DFT results

ordered Hf0.5Zr0.5Se2 [P2/m]; r²SCAN+rVV10; G-modulus 24 GPa; Young's modulus E 59 GPa
MnZn5In11AlSn6Sb24 [P1]; r2SCAN; G-modulus 24 GPa; Young's modulus E 61 GPa
Y2GaHf3N3 [Cmcm]; r2SCAN; G-modulus 116 GPa; Young's modulus E 281 GPa
Zn3Ga3O8 [R-3m]; r2SCAN; G-modulus 73 GPa; Young's modulus E 194 GPa
InRh(BO3)2 [R-3]; r2SCAN; G-modulus 90 GPa; Young's modulus E 234 GPa
titanium manganese silicide (Ti3Mn2Si3) [P63/mcm]; r2SCAN; G-modulus 88 GPa; Young's modulus E 221 GPa
rhodium tin boride (Rh3Sn2B) [P6/mmm]; PBEsol; G-modulus 85 GPa; Young's modulus E 218 GPa
Hf-Au compound HfAu [P4/nmm]; r2SCAN; G-modulus 67 GPa; Young's modulus E 175 GPa
ZrNbO4 [C2/m]; r2SCAN; G-modulus 50 GPa; Young's modulus E 137 GPa
barium cadmium telluride (BaCdTe2) [I4/mcm]; r²SCAN+rVV10; G-modulus 23 GPa; Young's modulus E 58 GPa
Mn2Sc2SiO12 [P-1]; r²SCAN+rVV10; G-modulus 12 GPa; Young's modulus E 28 GPa
aluminum molybdenum nitride (Al5Mo7N14) [C2221]; r2SCAN; G-modulus 205 GPa; Young's modulus E 497 GPa
cesium cadmium arsenide (CsCdAs) [P-6m2]; r²SCAN+rVV10; G-modulus 18 GPa; Young's modulus E 45 GPa
Sr2PBr [R-3m]; r²SCAN+rVV10; G-modulus 22 GPa; Young's modulus E 55 GPa
dysprosium ruthenium gallium silicide (Dy2Ru2GaSi3) [Amm2]; r2SCAN; G-modulus 79 GPa; Young's modulus E 197 GPa
Tb-Ga compound Tb4Ga13 [P2/m]; r2SCAN; G-modulus 49 GPa; Young's modulus E 121 GPa
RbSbS3 [P21]; r2SCAN; G-modulus 9 GPa; Young's modulus E 22 GPa
Hf-Zn-Al compound HfZn2Al [P4/mmm]; r2SCAN; G-modulus 80 GPa; Young's modulus E 194 GPa
Ba8Bi3AsSe2 [C2]; r2SCAN; G-modulus 16 GPa; Young's modulus E 39 GPa
scandium nickel antimonide (Sc4NiSb4) [P-43m]; r2SCAN; G-modulus 40 GPa; Young's modulus E 102 GPa
La2CdAs4 [Pm]; r2SCAN; G-modulus 40 GPa; Young's modulus E 100 GPa
Ni-Pt-Sn compound NiPt2Sn6 [Immm]; r2SCAN; G-modulus 30 GPa; Young's modulus E 83 GPa
magnesium tungsten nitride (MgW2N4) [R-3m]; r²SCAN+rVV10; G-modulus 94.7 GPa; Young's modulus E 240 GPa
Sc-Hf-Cu-Al compound ScHfCuAl3 [R-3m]; r2SCAN; G-modulus 85 GPa; Young's modulus E 205 GPa